DFT results

Rh3CuAl2 (P4/mmm) was studied in GGA-PBEsol, where its density of states N(E) averaged over approximately E_F ± 0.4 eV equals 0.620 states/eV per atom.